Simulation summary

Formula & Space group & Theory & Néel temperature by the fit to orders [K] \\
\hline
MnTcO$_{3}$ & R3c, rhombohedral & r²SCAN+U+rVV10 fit to orders, Monte Carlo & 462 \\